We ran hybrid DFT (HSE06) on Pb substituting for P (4-fold site) in MgP4 in P-1 (1 in 24) (remark: doubtful: a hybrid seldom loses a moment, so this one has probably kept a false state from its start) and found that its calculated widest gap near the Fermi level is 0.270 eV, its calculated gap between filled and empty levels is 0.000 eV, its net spin moment of the cell is 0.000 μB and its largest spin moment on one atom is 0.000 μB.
We ran HSE06+D3(BJ) on S_Te^0 (site 2 of 2) in TeS in P212121, no. 19 (32-atom cell) and found that its calculated widest gap near the Fermi level is 1.580 eV and its calculated gap between filled and empty levels is 1.580 eV.
When Al6AsSb5 in Pmm2, no. 25 is calculated with DFT (LDA), the calculated widest gap near the Fermi level is 0.804 eV and the calculated gap between filled and empty levels is 0.804 eV.
We ran hybrid DFT (HSE06) on AcRhH6 in R-3m, no. 166 and found that its calculated widest gap near the Fermi level is 3.187 eV and its calculated gap between filled and empty levels is 3.187 eV.
When S_O (next to 1 Ge and 2 Zr) in Zr2TiGeO8 in Cmmm, no. 65 (1 in 32) is calculated with DFT-PBEsol, the calculated widest gap near the Fermi level is 0.999 eV and the calculated gap between filled and empty levels is 0.999 eV.
When CdZn2SSe2 in I-4m2, no. 119 is calculated with DFT (r2SCAN), the calculated widest gap near the Fermi level is 1.610 eV and the calculated gap between filled and empty levels is 1.610 eV.
When Tl substituting for In in chalcopyrite AgInS2 in I-42d (1 in 8) is calculated with DFT (r2SCAN), the calculated widest gap near the Fermi level is 0.627 eV and the calculated gap between filled and empty levels is 0.627 eV. Measurements on undoped AgInS2 (tetragonal chalcopyrite, I-42d) find a band gap of 1.87 eV.
We ran DD-r2SCANH on Cs substituting for Ba in Ba2CaF6 in Immm (1 in 8) and found that its calculated widest gap near the Fermi level is 8.962 eV, its calculated gap between filled and empty levels is 1.399 eV, its net spin moment of the cell is 1 μB and its largest spin moment on one atom is 0.344 μB.
When Sb_Sn (site 2 of 4) in ordered Sn0.4Ge0.2Si0.4 in P1, no. 1 (1 in 12) is calculated with hybrid DFT (HSE06), the calculated widest gap near the Fermi level is 0.632 eV and the calculated gap between filled and empty levels is 0.000 eV.
When BeZnS2 in Pna21, no. 33 is calculated with DFT-PBEsol, the calculated widest gap near the Fermi level is 3.431 eV and the calculated gap between filled and empty levels is 3.431 eV.
When Ge substituting for P (4-fold site) in CsCd4P3 in P4/mmm (1 in 12) is calculated with hybrid DFT (HSE06) (remark: doubtful: the cells may be in different spin or electronic states, so their differences needn't come from the stated change), the calculated widest gap near the Fermi level is 0.797 eV.
We ran DD-RSH-CAM on V_H^0 (1-fold site) in Rb3MnH5 in I4/mcm, no. 140 (36-atom cell) (remark: not the ground state; doubtful: the run may have ended in a false, metastable or unconverged electronic or spin state) and found that its calculated widest gap near the Fermi level is 2.258 eV, its calculated gap between filled and empty levels is 2.258 eV and its net spin moment of the cell is 19 μB.